ωB97X-D3(BJ) run on gaseous ReBr2⁻, quintet, anion of: rhenium dibromide finished: Hirshfeld atomic charge of Re = -0.21 e, per-atom Br Hirshfeld charge = -0.39 e, Hirshfeld spin population on the Re atom = 3.69, unpaired spin population on each bromine from Hirshfeld analysis = 0.15
transition-state theory on rev-vdW-DF2//r2SCAN+rVV10 run on amorphous Al2O3 with 7.2 OH/nm², reaction MoCl5 → MoCl4* + Cl* at a full inhibitor layer of butyl(dimethylamino)dimethylsilane (bound by SiMe2(nBu)(NMe2) + H* → SiC6H15* + C2H7N; 2.7 per nm²), less one molecule per cell,, 1.11 nm² surface unit cell, gas-phase pressure of 10 Pa (remark: not checked against measurements; an unconfirmed saddle; one patch of a glass that a learned potential made; the reference layer relaxed to a lower form; the slab has a lower form; with estimated vibrations) finished: log10[k(400 °C)/s⁻¹] for the adsorbed precursor state reacting = 3.4